Calculated properties

With HSE06, we obtain for AgBC4P2N2 in Cmm2 an average distance between each P atom and its closest neighbour of 1.533 angstrom. With PBEsol, we obtain for ZnBa2PAs in P2_1/m an average distance between each P atom and its closest neighbour of 2.269 angstrom. Calculations on Ba3In2P4 in C2/m with r2SCAN yield an average distance between each P atom and its closest neighbour of 2.585 angstrom.